First-principles data

the study of doping limits (r2SCAN, against HSE06's band edges) gives GaCdON (No. 29) an n-type doping limit below the conduction band minimum of -1.26 eV and a p-type dopability limit above the valence band edge of 1.79 eV.